r2SCAN gives BeHg2TeSe2 [Cmc2_1] a cell volume per atom of 26.5 Å³ per atom.